Simulation summary

We ran PBEsol on AuAg4Sn (space group Pm) and found that its density of states N(E) averaged over approximately EF ± 0.4 eV is 0.266 states/eV per atom.